We ran DFT (LDA) on Mo3S2Te4 (P3m1, trigonal) (under an applied pressure of 4.5 GPa) and found that its average volume per atom is 20.4 A^3/atom.